Calculated properties

Task: estimate the DFT-PBE result for SnGe4Pb (space group P2_1).
Answer: volume per atom 29.4 Å3/atom

Task: estimate the DFT-PBEsol result for B2AsSb (space group R3m).
Answer: volume per atom 15.7 Å3/atom

Q: What does DFT-PBE give for InAl2Bi3 (space group I-4m2)?
A: The volume per atom is 35.5 Å3/atom.

Task: estimate the PBE+U result for NiRbBO3 (space group P2_12_12_1).
Answer: volume per atom 14.3 Å3/atom